Calculated properties

| Crystal | System | Functional | Remark | Reacting Mo-C distance at the transition state [Å] | Reacting C-W distance at the transition state [Å] |
|---|---|---|---|---|---|
| bare W(110) surface | reaction Mo(MeCp)(CO)2(NO) → Mo(MeCp)(CO)(NO)* + CO* (Mo(MeCp)(CO)2(NO) = dicarbonyl(methylcyclopentadienyl)(nitrosyl)molybdenum) at a full inhibitor layer of butanethiol (bound by BuSH → C4H9* + S* + ½ H2; 2.7 per nm²), cell footprint 1.48 nm² | r2SCAN+rVV10 | the inhibitors move aside, over an unknown barrier | 2.62 | 2.38 |